Computed values

dimerized (100) face of Si0.5Ge0.5 (2×1 reconstruction, every dimer atom singly H-terminated), reaction Ge2H6 → GeH3* + GeH3* (opening one of the surface's Si-Ge bonds), 1.22 nm² cell by r²SCAN+rVV10 (remark: one random arrangement of the alloy) => length of the new Ge-Ge bond in the product 2.43 Å, r(Ge–Si) for the bond formed, product structure 2.39 angstrom